DFT results

r²SCAN predicts that a dilute Os solute in Ti3GaC2 (space group P63/mmc) has a solution energy of Os of 0.24 eV, an Os dissolution enthalpy under solute-saturated conditions of 0.84 eV and a volume change per Os solute atom of -4.3 Å3.